Calculated properties

PBEsol run on LaNi12B6 (Cmc21, orthorhombic) finished: net magnetization = 0.0 μB per atom
vdW-DF2 run on Ni finished: net magnetization = 0.6 μB per atom; vs observed: saturation moment per atom = 0.6 μB (bulk)